Computed values

Within r2SCAN+rVV10, initially clean NiAl(110) after adsorption of 1.1 H atoms per nm² (0.92 nm² surface cell) (remark: from a provisional projection) is found to have a mean H-Ni ICOHP (added H bonded to 1 Al and 2 Ni) of -1.35 eV, a mean H-Ni bond order ICOBI (added H bonded to 1 Al and 2 Ni) of 0.17, a mean H-Al ICOHP (added H bonded to 1 Al and 2 Ni) of -2.10 eV and a mean H-Al bond order ICOBI (added H bonded to 1 Al and 2 Ni) of 0.29.
the Ni(111) surface carrying 4.8 adsorbed hydrogen atoms per nm², with no termination before adsorption (0.62 nm² surface cell) was studied in r2SCAN+rVV10 (remark: from a provisional projection), where its mean ICOHP per H–Ni bond for H adsorbed in an fcc hollow and coordinated to 3 Ni equals -1.49 eV and its average ICOBI(H–Ni) (added H at fcc site, bound to 3 Ni) equals 0.21.